Computed values

tetragonal ThGeSe (I4/mmm), (103) surface plane, outermost layer a half-occupied layer of Ge, subsurface Se / r2SCAN meta-GGA / surface formation energy: 1.14 J/m2